DFT results

gaseous Ti(OMe)4(AsH3), name: (arsine)tetramethoxotitanium | ωB97X-D3(BJ) | smallest titanium–oxygen internuclear separation (central atom to ligand): 1.794 Å | maximum centre-to-ligand Ti–O distance: 1.808 Å | distance between Ti and As: 3.446 Å | θ_min(As–Ti–O): 61 ° | widest As–Ti–O angle: 166 ° | smallest O–Ti–O bond angle: 106 °